Computed values

Formula & System & Method & Remark & Result \\
\hline
β-Si$_{3}$N$_{4}$(0001) surface with 6.0 NH$_{2}$/nm² and 6.0 NH/nm² & reaction N-SiH(NMe2)2* + NH2 → N-SiH(NMe2)(NMeCH2)* + NH3 (hydrogen abstraction by a radical; following N-H* + SiH(NMe2)3 → N-SiH(NMe2)2* + HNMe2; the grafted Si is bonded to one NH of the surface), 1.50 nm² supercell & r²SCAN+rVV10 & - & zero-point correction to the activation barrier (from the adsorbed state) -0.02 eV; zero-point correction to the transition-state energy (relative to the separated reactants) 0.02 eV; zero-point correction to the reaction energy (from the separated reactants to the separated products) 0.04 eV \\
hydroxylated α-Al$_{2}$O$_{3}$(0001) (15.3 bridging OH nm⁻²) & reaction O-H* + O-Al(NMe2)2* → (O)2Al(NMe2)* + HNMe2 (later ligand exchange; following O-H* + Al(NMe2)3 → O-Al(NMe2)2* + HNMe2; the grafted Al is bonded to one O and one OH of the surface), 1.37 nm² supercell & r²SCAN+rVV10 & - & zero-point correction to the activation barrier (from the start of the path) 0.01 eV; zero-point correction to the reaction energy (to the separated products) 0.00 eV \\
α-cristobalite SiO$_{2}$(101) at a hydroxyl coverage of 4.9 nm⁻² (one OH per silanol Si) & reaction Sn-O-H* + ZnEt2 → Sn-O-ZnEt* + C2H6 (next cycle's ligand exchange; following O-H* + SnCl4 → O-SnCl3* + HCl and then O-SnCl3* + H2O → O-SnCl2(OH)* + HCl and then O-SnCl2(OH)* + H2O → O-SnCl(OH)2* + HCl and then O-SnCl(OH)2* + H2O → O-Sn(OH)3* + HCl; the grafted Sn is bonded to one O and one OH of the surface), 1.63 nm² supercell & r²SCAN+rVV10 & the starting surface has a lower form & zero-point correction to the activation barrier (from the adsorbed state) -0.12 eV; zero-point correction to the transition-state energy (relative to the separated reactants) -0.09 eV; zero-point correction to the adsorption energy before reaction 0.03 eV; zero-point correction to the reaction energy (from the separated reactants to the separated products) 0.02 eV \\
H-Ge(111) surface with each top Ge atom singly terminated & etch step (*Ge)2GeF2 + H2O(g) → (*Ge)GeF2(OH) + *GeH (H2O breaking the Ge-Ge back bond; once the site has reacted with 1 HF), 1.25 nm² surface cell & r²SCAN+rVV10 & - & zero-point correction to the activation barrier (from the adsorbed state) -0.13 eV; zero-point correction to the transition-state energy (relative to the separated reactants) -0.05 eV; zero-point correction to the adsorption energy before reaction 0.07 eV; zero-point correction to the reaction energy (from the separated reactants to the product) -0.01 eV \\